Compound & Symmetry & System & Theory & Remark & Calculated min. direct gap [eV] & expt. \\
\hline
calcium ferrite-type SrIn₂O₄ & - & +2.4% uniaxial strain along [001], other dimensions held & DD-r2SCANH & - & 4.391 & unstrained SrIn2O4 (tunnel structure, Pnma): band gap 3.6 eV \\
KNa₂Au₃SbAs & R3m & - & r2SCANh & - & 0.971 & - \\
Be₂SnGeBi₂As₂ & C2 & - & HSE06 & doubtful & 0.355 & - \\
ordered Sc₀.₂₅Al₀.₇₅N & Pm & - & HSE06 & - & 5.055 & - \\
InSbS₄ & P2/m & -0.5% uniaxial strain along [010] & r2SCAN0 & - & 2.472 & - \\
MgCd₂Zn₂Se₅ & R3m & on the lattice of MgCd2Zn2S5 & PBEsol & - & 1.223 & - \\
SO2 & Aea2 & - & HSE06+D3 & - & 5.178 & - \\
Li₄CuNBrCl & Imm2 & - & DD-PBE0 & - & 3.238 & - \\